crystal	symmetry	system	theory	remark	a_iso(⁶⁷Zn) [MHz]	b(⁶⁷Zn) (hyperfine convention A∥ = a + 2b) [MHz]
wurtzite zinc(II) oxide	No. 186	N_{O}-N_{O}, charge -1, spin 1/2, about Cs symmetry, nucleus: Zn with 1 N at 1.96 Å and 3 O at 1.98 to 2.00 Å, 1.96 Å from the atom with the most spin	DD-PBE0 on HSE06 geometries	the isotropic part lacks core polarization	18.0	4.78